Computed values

Calculations on InZr2SbTe2 in P-4m2, tetragonal (partner: SrTiO3(001)) with r²SCAN+rVV10 with HSE06's edges yield a Schottky barrier for electrons against SrTiO3(001) by r2SCAN+rVV10 with HSE06's edges of 1.68 eV and a Schottky barrier for holes against SrTiO3(001) by r2SCAN+rVV10 with HSE06's edges of 1.67 eV.